With r2SCAN ΔSCF, we obtain for a hafnium atom occupying a silicon lattice site adjacent to a magnesium atom occupying a silicon lattice site in beta-silicon nitride (charge 0, atom: Hf with 5 N at 1.87 to 2.86 Å, part of the defect) (remark: such values missed their lab check, which had only other elements; the frozen core may make Hf's shifts 10 to 20% too large) a Hf 4f BE shift referenced to the hafnium-on-silicon defect with charge 0 of -0.21 eV, a Hf 4f initial-state CLS vs. Hf_Si (q = 0) of -0.20 eV and a final-state contribution to the Hf 4f core-level shift relative to Hf on the Si site in charge state 0 of -0.01 eV. Calculations on a Hf atom (bonded to 6 O at 2.02 to 2.24 Å; 2.1 Å from the defect's centre; 4.0 Å into the monoclinic HfO2 from the interface) at an O vacancy (charge -1; spin moment 1 μB; 2.5 Å into the monoclinic HfO2 from the interface) in a stack of monoclinic HfO2(001) on amorphous SiO2 with r2SCAN ΔSCF on HSE06 geometries (remark: atoms' shifts narrowly missed their lab check; one small model of the interface; the mean of any spin-split line; includes a move of the unpaired electrons, which photoemission may not show; the frozen core made Hf's shifts 21% too large in test molecules) yield a defect-induced shift in the Hf 4f binding energy of the same atom of -1.58 eV. Calculations on a Hf atom (bonded to 1 H at 2.00 Å and 6 O at 2.06 to 2.28 Å; bonded to the added H; 4.8 Å into the amorphous Hf0.5Zr0.5O2 from the SiO2/Hf0.5Zr0.5O2 interface nearest the channel's upper face) at interstitial H (charge -1; 4.4 Å into the amorphous Hf0.5Zr0.5O2 from the SiO2/Hf0.5Zr0.5O2 interface nearest the channel's lower face) in a stack of Hf0.5Zr0.5O2/SiO2 gate stack on Si(001) with HSE06 ΔSCF (remark: atoms' shifts narrowly missed their lab check; one small model of the interface; includes a wider rearrangement of the stack; without the defect, a final state kept from drawing electrons into an empty level; a final state kept from drawing electrons into an empty level; the frozen core made Hf's shifts 21% too large in test molecules; not converged with the cell's size) yield a defect-induced shift in the Hf 4f binding energy of the same atom of -0.47 eV. With PBEsol ΔSCF on HSE06 geometries, we obtain for a Hf atom (bonded to 6 O at 1.97 to 2.51 Å; 2.6 Å from the defect's centre; 0.7 Å into the amorphous Hf0.5Zr0.5O2 from the interface) at an O vacancy (charge +2; 2.7 Å into the amorphous Hf0.5Zr0.5O2 from the interface) in a stack of non-crystalline Hf0.5Zr0.5O2 layer over a non-crystalline SiO2 underlayer (remark: atoms' shifts narrowly missed their lab check; one small model of the interface; includes a wider rearrangement of the stack; atoms move off their sites; the frozen core made Hf's shifts 21% too large in test molecules) a ΔEB(Hf 4f) referenced to the average line position inside the a-Hf0.5Zr0.5O2 layer without the defect of 0.82 eV, a Hf 4f binding energy shift due to initial-state effects, relative to the line averaged over the interior of the amorphous Hf0.5Zr0.5O2 before the defect is introduced of 0.63 eV and a total minus initial-state Hf 4f BE shift, both measured from the mean line inside the amorphous Hf0.5Zr0.5O2 with the defect absent of 0.19 eV. With r2SCAN ΔSCF, we obtain for a Hf atom (bonded to 4 O at 1.96 to 2.47 Å, 1 Cl at 2.95 Å, 1 Al at 2.99 Å and 1 Ti at 3.24 Å; bonded to the added Cl; 2.6 Å into the monoclinic HfO2(001) from the electrode's outer plane) at Cl on O's site (2.2 Å into the monoclinic HfO2(001) from the electrode's outer plane) in a stack of (001)-oriented monoclinic HfO2 between (001)-oriented Ti3AlC electrodes (remark: atoms' shifts narrowly missed their lab check; one small model of the interface; the stack's own moments are left out; without the defect, a final state screened by an electron from the metal, up to 1 eV under the poorly screened one; a final state screened by an electron from the metal, up to 1 eV under the poorly screened one; the frozen core made Hf's shifts 21% too large in test molecules) a defect-induced shift in the Hf 4f binding energy of the same atom of -0.15 eV. With HSE06 ΔSCF, we obtain for a Hf atom (bonded to 6 O at 2.06 to 2.30 Å and 1 Hf at 3.82 Å; 2.0 Å from the defect's centre; 2.2 Å into the amorphous HfO2 from the SiO2/HfO2 interface nearest the channel's upper face) at an O vacancy (charge 0; 1.1 Å into the amorphous HfO2 from the SiO2/HfO2 interface nearest the channel's upper face) in a stack of HfO2/SiO2 on Si(001) (remark: atoms' shifts narrowly missed their lab check; one small model of the interface; without the defect, a final state kept from drawing electrons into an empty level; a final state kept from drawing electrons into an empty level; the frozen core made Hf's shifts 21% too large in test molecules) a defect-induced shift in the Hf 4f binding energy of the same atom of -0.53 eV. Calculations on a hafnium atom occupying an aluminum lattice site adjacent to a hafnium atom occupying an aluminum lattice site in sapphire (alumina) (charge -2, atom: Hf with 6 O at 2.02 to 2.29 Å, part of the defect) with PBEsol ΔSCF on r2SCAN geometries (remark: such values missed their lab check, which had only other elements; the frozen core may make Hf's shifts 10 to 20% too large; less sure, as charge may have moved towards the hole) yield a Hf 4f BE shift referenced to the hafnium-on-aluminum defect with charge +1 of -4.54 eV. With PBEsol ΔSCF on HSE06 geometries, we obtain for a Hf atom (bonded to 7 O at 2.02 to 2.36 Å; 1.7 Å from the defect's centre; 0.6 Å into the amorphous HfO2 from the interface) at an O vacancy (charge +2; 0.5 Å into the amorphous HfO2 from the interface) in a stack of non-crystalline HfO2 layer over a non-crystalline Al2O3 underlayer (remark: atoms' shifts narrowly missed their lab check; one small model of the interface; includes a wider rearrangement of the stack; atoms move off their sites; the frozen core made Hf's shifts 21% too large in test molecules) a defect-induced shift in the Hf 4f binding energy of the same atom of 0.13 eV, an initial-state contribution to the Hf 4f core-level shift relative to the same atom without the defect of 0.13 eV and a final-state (screening) contribution to the Hf 4f binding energy shift relative to the same atom in the defect-free structure of 0.00 eV. Calculations on a Hf atom (bonded to 6 O at 2.00 to 2.36 Å and 1 N at 2.64 Å; 2.5 Å from the defect's centre; 2.8 Å into the monoclinic HfO2(010) from the electrode's outer plane) at an O vacancy (4.4 Å into the monoclinic HfO2(010) from the electrode's outer plane) in a stack of m-phase HfO2(010) film between TiN(001) contacts with LAK ΔSCF on r2SCAN geometries (remark: atoms' shifts narrowly missed their lab check; one small model of the interface; the stack has a lower, rebuilt form; without the defect, a final state screened by an electron from the metal, up to 1 eV under the poorly screened one; a final state screened by an electron from the metal, up to 1 eV under the poorly screened one; the frozen core made Hf's shifts 21% too large in test molecules) yield a defect-induced shift in the Hf 4f binding energy of the same atom of -0.40 eV. With HSE06 ΔSCF on r2SCAN geometries, we obtain for a tantalum atom occupying a hafnium lattice site adjacent to the hafnium vacancy in HZO [No. 7] (polar orthorhombic phase, Hf and Zr in alternate (001) planes, charge -1, atom: Hf with 6 O at 2.01 to 2.22 Å, 3.9 Å from the defect) (remark: such values missed their lab check, which had only other elements; the frozen core may make Hf's shifts 10 to 20% too large) a ΔEB(Hf 4f) relative to the perfect crystal of -0.01 eV. With HSE06 ΔSCF, we obtain for a Hf atom (bonded to 5 O at 1.90 to 2.12 Å; 2.2 Å from the defect's centre; 1.6 Å into the amorphous HfO2 from the interface) at an O vacancy (charge +2; 0.5 Å into the amorphous In3GaZn2O8 from the interface) in a stack of non-crystalline HfO2 layer over a non-crystalline In3GaZn2O8 underlayer (remark: atoms' shifts narrowly missed their lab check; one small model of the interface; includes a wider rearrangement of the stack; the frozen core made Hf's shifts 21% too large in test molecules) a ΔEB(Hf 4f) referenced to the average line position inside the a-HfO2 layer without the defect of 0.31 eV. Calculations on a Hf atom (bonded to 5 O at 1.98 to 2.68 Å and 1 N at 2.10 Å; 2.6 Å from the defect's centre; 2.5 Å into the monoclinic HfO2(001) from the electrode's outer plane) at an O vacancy (1.9 Å into the monoclinic HfO2(001) from the electrode's outer plane) in a stack of (001)-oriented monoclinic HfO2 between (001)-oriented TaN electrodes with LAK ΔSCF on r2SCAN geometries (remark: atoms' shifts narrowly missed their lab check; one small model of the interface; the stack has a lower, rebuilt form; atoms move off their sites; without the defect, a final state screened by an electron from the metal, up to 1 eV under the poorly screened one; the frozen core made Hf's shifts 21% too large in test molecules) yield a defect-induced shift in the Hf 4f binding energy of the same atom of -0.47 eV.